RPBE//r2SCAN+rVV10 run on otherwise H-covered Si(001)-2×1, reaction SiH4(g) → SiH3* + H* (dissociative adsorption) at the two atoms of one dimer (bare Ge and bare Ge), 2.36 nm² cell (remark: r2SCAN+rVV10 missed its lab check on barriers) finished: activation barrier relative to the adsorbed state = 0.62 eV, transition-state energy relative to the separated reactants = 0.69 eV, energy barrier of the reverse step = 1.83 eV, Ea,overall (largest energy increase from any state to a later one) = 0.69 eV